{"compound": "La6YBiO12(21-34)", "space_group": "R-3, rhombohedral", "method": "band alignment in G0W0 (on r2SCAN's bands)", "remark": "about 0.7 eV less on a face of like energy", "G0W0 ionization potential of the most stable surface [eV]": 4.77, "electron affinity from one-shot GW [eV]": 0.03}
{"compound": "NiTi(PO4)2", "space_group": "P21/c, monoclinic", "method": "r2SCAN+U", "remark": "the magnetic order is undecided", "total magnetic moment per atom [μ_B/atom]": 0.0}
{"compound": "KAcSiO4(111)", "space_group": "Pnma, orthorhombic", "method": "r²SCAN", "surface energy [J m⁻²]": 0.9}
{"compound": "Be31InPTe31", "space_group": "P1, triclinic", "method": "HSE06", "ΔE_f [eV atom⁻¹]": -0.5}
{"compound": "Ti4Ge7TcF32", "space_group": "P1", "method": "r2SCAN+U+rVV10", "remark": "the magnetic order is undecided", "largest local moment [μ_B]": 3.57, "saturation magnetisation μ_0M_s [T]": 0.10, "FM stabilisation energy against the most favourable competing order [meV per magnetic atom]": -1}
{"compound": "Mn2Al5", "space_group": "Cmcm, orthorhombic", "method": "r²SCAN", "ΔE_f [eV atom⁻¹]": -0.2}
{"compound": "Sc6W3Sn2C6", "space_group": "P-31m, trigonal", "system": "interstitial He atom", "method": "r²SCAN", "change in the cell's net magnetic moment due to a single helium interstitial [μ_B]": 0.00}
{"compound": "ZnNiPt3O8", "space_group": "R-3m", "method": "r2SCAN+U", "ρ_calc [g/cm^3]": 8.77, "decomposition energy (negative if stable) [meV per atom]": 72}
{"compound": "ErPdGa2", "space_group": "Cmcm", "method": "r²SCAN", "G [GPa]": 57, "Young modulus [GPa]": 145}
{"compound": "CuOsO4", "space_group": "Cmmm, orthorhombic", "method": "HSE06", "largest local moment [μ_B]": 0.74, "saturation magnetisation μ_0M_s [T]": 0.00, "FM stabilisation energy against the most favourable competing order [meV per magnetic atom]": -6}
{"compound": "LiTlAgInSe4", "space_group": "I-4", "method": "an optimally tuned hybrid with spin-orbit coupling", "computed band-gap energy [eV]": 1.4}
{"compound": "Zr26N27", "space_group": "Fm-3m", "system": "(100) surface", "method": "LDA", "surface energy [J m⁻²]": 1.7}
{"compound": "Na3Li4SrAg2Mg2Te8", "space_group": "C2/m, monoclinic", "method": "r²SCAN", "G [GPa]": 12, "Young modulus [GPa]": 31}
{"compound": "P-Ti3AlC", "method": "r²SCAN", "Wulff-shape surface energy Σγ_hkl A_hkl/ΣA_hkl [J m⁻²]": 2.27, "relative area of the most exposed facet family in the Wulff construction [%]": 64, "flatness of the crystal's equilibrium form": 1, "equilibrium crystal shape (ECS) elongation": 1, "sphericity of the equilibrium crystal shape": 0.92, "formation energy of a 5 nm nanoparticle [eV atom⁻¹]": -0.397}
{"compound": "ordered In0.5Al0.5Sb0.125As0.875", "space_group": "P2221, orthorhombic", "method": "r2SCAN+rVV10", "ΔE_f [eV atom⁻¹]": -0.4}
{"compound": "Ti8Ta24CuHg7", "space_group": "P4mm, tetragonal", "method": "r²SCAN", "mean atomic volume [Å³ per atom]": 18}